Computed values

We ran r2SCAN+rVV10 on zinc-blende indium phosphide in F4̄3m and found that its net magnetic moment is 0.00 μB/atom.

When GaS monolayer on a Mo (110) electrode is calculated with r2SCAN+rVV10, the unrelaxed work of separation is 1.35 J/m², the spacing is 2.29 Å, the work function of the contact is 4.70 eV and the change of vacuum level on adding the sheet is -0.305 eV.

We ran r2SCAN+rVV10 with HSE06 band edges on the monoclinic ScNbO₄ (010)/orthorhombic MgSiN₂ (010) interface and found that its valence offset (film less substrate) is -0.905 eV and its conduction offset (film less substrate) is -1.36 eV.

When the Ruddlesden-Popper Ba₂ZrS₄ (001)/ferroelectric orthorhombic HfO₂ (100) interface is calculated with r2SCAN+rVV10 with HSE06 band edges, the valence offset (film less substrate) is 2.16 eV and the conduction offset (film less substrate) is -2.52 eV.

When A15 Nb₃Te (110) grown on α-SrTa₂O₆ (001) is calculated with r2SCAN+rVV10, the shortest distance across is 2.02 Å and the interface dipole is 0.190 eV.

When R-3c AlF3(0001) on P63/mmc WSe2(0001), fit 2 is calculated with r2SCAN+rVV10 with HSE06 band edges, the valence offset (film less substrate) is -8.35 eV and the conduction offset (film less substrate) is 0.983 eV.

When Hf₃Ir in contact with a-ZrO₂ is calculated with DFT (r2SCAN) (remark: a learned potential made the glass; this method failed a lab check: effective work function on HfO₂), the effective work function is 3.65 eV.

When P63/mmc Mg(0001) on P63mc CdS(0001)A is calculated with r2SCAN+rVV10 (remark: this method failed a lab check: work of separation), the work of separation is 1.10 J/m².